{"compound": "Ga3Ta2", "space_group": "#83", "method": "DFT (r2SCAN)", "formation energy from the elements [eV per atom]": -0.18}
{"compound": "InLi3", "space_group": "#139", "method": "DFT (r2SCAN)", "formation energy from the elements [eV per atom]": -0.28}
{"compound": "AgCu7O4", "space_group": "C2/m", "method": "DFT (PBE)", "formation energy from the elements [eV per atom]": -0.34}
{"compound": "Ga4YBN6", "space_group": "#156", "method": "MACE-MPA-0 (machine-learned potential)", "formation energy from the elements [eV per atom]": -0.47}
{"compound": "Mg4SeTe3", "space_group": "#160", "method": "PET-MAD-S 1.6+D3(BJ) (machine-learned potential)", "formation energy from the elements [eV per atom]": -1.15}
{"compound": "Sc2GeSiO7", "space_group": "Cm", "method": "SevenNet-0 (machine-learned potential)", "formation energy from the elements [eV per atom]": -2.89}
{"compound": "Cs2ClI", "space_group": "#166", "method": "DFT (LDA)", "formation energy from the elements [eV per atom]": -1.97}
{"compound": "Cu2NiRu", "space_group": "#8", "method": "DFT (r2SCAN)", "remark": "doubtful: it includes the strain energy of another functional's geometry", "formation energy from the elements [eV per atom]": 0.21}
{"compound": "TaVHfN3", "space_group": "#156", "method": "PET-OMat-S (machine-learned potential)", "formation energy from the elements [eV per atom]": -1.25}
{"compound": "TiS", "space_group": "P63/mmc", "measured": "formation enthalpy -271.96 kJ/mol (NiAs type, 298 K)", "method": "DFT (PBEsol)", "remark": "doubtful: it includes the strain energy of another functional's geometry", "formation energy from the elements [eV per atom]": -1.60}
{"compound": "PtCo3Fe4", "space_group": "#65", "method": "DFT (PBE)", "formation energy from the elements [eV per atom]": -0.06}
{"compound": "GeO", "space_group": "#64", "measured": "GeO (phase not stated): formation enthalpy -248.9 kJ/mol (anhydrous black form)", "method": "DFT (LDA)", "remark": "doubtful: it includes the strain energy of another functional's geometry", "formation energy from the elements [eV per atom]": -1.16}
{"compound": "MnVB2", "space_group": "#38", "method": "DFT (r2SCAN)", "remark": "doubtful: it includes the strain energy of another functional's geometry", "formation energy from the elements [eV per atom]": -0.64}
{"compound": "Ag2PdSn", "space_group": "Pm", "method": "SevenNet-l3i5 (machine-learned potential)", "formation energy from the elements [eV per atom]": -0.20}
{"compound": "Bi3Eu", "space_group": "#123", "method": "DFT (PBEsol)", "formation energy from the elements [eV per atom]": -0.54}
{"compound": "Sn5MgO6", "space_group": "#8", "method": "DFT (PBE)", "formation energy from the elements [eV per atom]": -1.45}